First-principles data

atomic oxygen adsorbate on unpassivated TiN(100), adsorbate density 0.86 nm^-2 by rev-vdW-DF2 (remark: the same calculation in r2SCAN+rVV10 missed its lab check; a bond of the surface opens) -> adsorption energy (negative if bound) -6.14 eV, adsorption energy (against half a free O2 molecule) -3.05 eV
NF3 adsorbed on Si0.5Ge0.5(100)-(2×1), with one H on each dimer atom, coverage 0.82 per nm², intact by ωB97M-V//r2SCAN+rVV10 (remark: not checked against measurements; one random arrangement of the alloy; at best metastable, as a reacted form is lower in r2SCAN+rVV10) -> adsorption energy (negative if bound) -0.19 eV
Si2H6 adsorbed on fluorinated monoclinic HfO2(001), with 7.6 bridging F per nm², coverage 0.95 per nm², intact by HSE06-D3//r2SCAN+rVV10 (remark: not checked against measurements; one of several forms of this termination; the surface is metastable, as it has a lower form) -> adsorption energy (negative if bound) -0.72 eV
trifluoroacetylacetone (enol) adsorbed on α-cristobalite SiO2(101) with 4.9 single silanols per nm², coverage 0.61 per nm², intact by HSE06-D3//r2SCAN+rVV10 (remark: the same calculation in r2SCAN+rVV10 missed its lab check) -> adsorption energy (negative if bound) -0.90 eV
W(NtBu)2(NMe2)2 adsorbed on Si(100)-(2×1), with one OH and one H on each dimer, and every OH on the same side of the row, coverage 0.42 per nm², intact by r2SCAN+rVV10 (remark: not checked against measurements) -> adsorption energy (negative if bound) -0.94 eV
SiH$_4$ on Si-terminated CoSi$_2$(111) with 16.1 preadsorbed Si atoms per nm², surface cell area 1.12 nm² by optB88-vdW//rev-vdW-DF2 (remark: the same calculation in rev-vdW-DF2 missed its lab check on clean surfaces) -> adsorption energy (negative if bound) -0.24 eV, change in adsorption energy from the clean surface (positive if weaker) 0.02 eV
Ru(C2H5)Cp(CO)2 adsorbed on Ru(0001) precovered with 10.1 H per nm², 1.59 nm² cell by RPBE//rev-vdW-DF2 (remark: the same calculation in rev-vdW-DF2 missed its lab check on clean surfaces; the search may have missed a lower arrangement of the layer) -> adsorption energy (negative if bound) 0.03 eV, change in adsorption energy from the clean surface (positive if weaker) 0.38 eV
TaCl5 adsorbed on Al-terminated Al3Ta(110) by RPBE//rev-vdW-DF2 (remark: the same calculation in rev-vdW-DF2 missed its lab check) -> adsorption energy (negative if bound) -0.93 eV, formation energy (against Ta(s), HCl(g) and H2(g)) -4.67 eV
CoCp(CO)2 adsorbed on Ir(111), with a quarter layer of O in fcc hollows (2×2), coverage 0.98 per nm², intact by rev-vdW-DF2 (remark: not checked against measurements; partly dissociated, with a bond stretched by over 18%; at best metastable, as a reacted form is lower in r2SCAN+rVV10; a bond of the surface opens) -> adsorption energy (negative if bound) -2.03 eV
aniline adsorbed on bare Ge(100), with buckled dimers (p(2×2)), molecular adsorbate, areal density 0.78 nm⁻² by r2SCAN+rVV10 (remark: this method missed its lab check) -> adsorption energy (negative if bound) -1.33 eV
HNO$_3$ bound to hydroxylated α-Al$_2$O$_3$(0001), areal density of bridging OH 15.3/nm², molecular adsorbate, areal density 0.73 nm⁻² by ωB97M-V//r2SCAN+rVV10 (remark: not checked against measurements) -> adsorption energy (negative if bound) -0.99 eV
atomic Cl adsorbed on Ni/Si-terminated NiSi(111) precovered with 1.9 acac per nm², 1.54 nm² cell, acac: acetylacetonate by r2SCAN+rVV10//rev-vdW-DF2 (remark: the same calculation in rev-vdW-DF2 missed its lab check on clean surfaces) -> adsorption energy (negative if bound) -3.98 eV
AlFI2 adsorbed on Al/Rh-terminated RhAl(110) by r2SCAN+rVV10//rev-vdW-DF2 (remark: the same calculation in rev-vdW-DF2 missed its lab check; a bond is so stretched that an adsorbate may be little more than its pieces; some starts fell apart, so it may be short-lived) -> adsorption energy (negative if bound) -3.48 eV, formation energy (against Al(s), HF(g), HI(g) and H2(g)) -6.63 eV
CH$_3$I on the Si-terminated C49-TiSi$_2$(021) surface (a < c < b) by r2SCAN+rVV10//rev-vdW-DF2 (remark: the same calculation in rev-vdW-DF2 missed its lab check) -> adsorption energy (negative if bound) -0.54 eV, formation energy (against CH4(g), HI(g) and H2(g)) 0.19 eV
cyclo-CH$_2$CH$_2$CH$_2$CH$_2$CHCH adsorbed on W(110) by r2SCAN+rVV10//rev-vdW-DF2 (remark: the same calculation in rev-vdW-DF2 missed its lab check) -> adsorption energy (negative if bound) -2.24 eV, formation energy (against CH4(g) and H2(g)) 3.67 eV
MeCHO adsorbed on bare Mo(110), molecular adsorbate, areal density 0.89 nm⁻² by r2SCAN+rVV10 (remark: this method missed its lab check) -> adsorption energy (negative if bound) -2.41 eV
H$_2$O adsorbed on Cl-precovered Rh(111) with 6.0 Cl atoms per nm², surface cell area 1.01 nm² by r2SCAN+rVV10//rev-vdW-DF2 (remark: the same calculation in rev-vdW-DF2 missed its lab check on clean surfaces; the slab's lower magnetic state isn't used) -> adsorption energy (negative if bound) -0.84 eV, change in adsorption energy from the clean surface (positive if weaker) -0.20 eV
adsorbed CH$_2$F$_2$ on clean anatase-TiO$_2$(101), molecular adsorbate, areal density 0.86 nm⁻² by r2SCAN+rVV10 (remark: not checked against measurements) -> adsorption energy (negative if bound) -0.59 eV
Al(N(CH3)2)2(acac) adsorbed on Al/Ni-terminated NiAl(110), acac: acetylacetonate by RPBE//rev-vdW-DF2 (remark: the same calculation in rev-vdW-DF2 missed its lab check) -> adsorption energy (negative if bound) -0.08 eV, formation energy (against Al(s), CH4(g), H2O(g), NH3(g) and H2(g)) 8.79 eV
WO2Cl2 adsorbed on Si-terminated tetragonal WSi2(112) by optB88-vdW//rev-vdW-DF2 (remark: the same calculation in rev-vdW-DF2 missed its lab check) -> adsorption energy (negative if bound) -2.98 eV, formation energy (against W(s), HCl(g), H2O(g) and H2(g)) -4.13 eV
SiMe3Cl adsorbed on diamond(100)-(2×1), with one H on each dimer atom, molecular adsorbate, areal density 0.99 nm⁻² by ωB97M-V//r2SCAN+rVV10 (remark: not checked against measurements) -> adsorption energy (negative if bound) -0.43 eV
TaCl$_5$/bixbyite-Y$_2$O$_3$(111) (clean surface), molecular adsorbate, areal density 0.52 nm⁻² by rev-vdW-DF2//r2SCAN+rVV10 (remark: not checked against measurements) -> adsorption energy (negative if bound) -3.67 eV
Al/Co-terminated CoAl(110) with adsorbed PF$_3$ by rev-vdW-DF2 (remark: this method missed its lab check) -> adsorption energy (negative if bound) -1.94 eV, formation energy (against HF(g), PH3(g) and H2(g)) -3.34 eV
InCl$_3$ adsorbate on bixbyite In$_2$O$_3$(111) bearing 10.1 F per nm² from fluorination, molecular adsorbate, areal density 0.56 nm⁻² by RPBE-D3//r2SCAN+rVV10 (remark: not checked against measurements; one of several forms of this termination; counts from the monomer, though the vapour can be largely dimers; a bond of the surface opens) -> adsorption energy (negative if bound) -1.41 eV
Hacac/Cu(111) adsorption system, Hacac: acetylacetone (enol) by optB88-vdW//rev-vdW-DF2 (remark: the same calculation in rev-vdW-DF2 missed its lab check) -> adsorption energy (negative if bound) -0.73 eV, formation energy (against CH4(g), H2O(g) and H2(g)) 4.50 eV
GaCl3 adsorbed on hydroxylated β-Ga2O3(010), with 5.8 terminal OH and 5.8 bridging OH per nm², coverage 0.73 per nm², intact by RPBE-D3//r2SCAN+rVV10 (remark: not checked against measurements; counts from the monomer, though the vapour can be largely dimers) -> adsorption energy (negative if bound) -1.57 eV
adsorbed HBr on ε-TaN(10$\bar{1}$1) (N termination) by RPBE//rev-vdW-DF2 (remark: the same calculation in rev-vdW-DF2 missed its lab check) -> adsorption energy (negative if bound) -0.31 eV
AlMe2(OiPr) adsorbed on 4H-SiC(0001), with one OH on each top Si atom, molecular adsorbate, areal density 1.02 nm⁻² by r2SCAN+rVV10 (remark: not checked against measurements; an idealized termination; counts from the monomer, though the vapour can be largely dimers) -> adsorption energy (negative if bound) -1.47 eV
Si$_3$H$_8$ adsorbed on the Si-terminated NiSi$_2$(111) surface by RPBE//rev-vdW-DF2 (remark: the same calculation in rev-vdW-DF2 missed its lab check) -> adsorption energy (negative if bound) 0.29 eV, formation energy (against SiH4(g) and H2(g)) 0.49 eV
SiCl$_4$ adsorbed on a bare InAs(110) slab, molecular adsorbate, areal density 0.64 nm⁻² by ωB97M-V//r2SCAN+rVV10 (remark: the same calculation in r2SCAN+rVV10 missed its lab check; at best metastable, as a reacted form is lower in r2SCAN+rVV10) -> adsorption energy (negative if bound) -0.60 eV
MoCl4 adsorbed on Si-terminated Mo5Si3(110) by r2SCAN+rVV10//rev-vdW-DF2 (remark: the same calculation in rev-vdW-DF2 missed its lab check; a bond is so stretched that an adsorbate may be little more than its pieces; some starts fell apart, so it may be short-lived) -> adsorption energy (negative if bound) -3.53 eV, formation energy (against Mo(s), HCl(g) and H2(g)) -4.37 eV
AlMe2Cl adsorbed on GaN(0001), with OH on three in four of the top Ga atoms and H2O on the rest, molecular adsorbate, areal density 0.95 nm⁻² by rev-vdW-DF2//r2SCAN+rVV10 (remark: not checked against measurements; the slab has an unscreened polarization field; counts from the monomer, though the vapour can be largely dimers; the surface is metastable, as it has a lower form) -> adsorption energy (negative if bound) -1.49 eV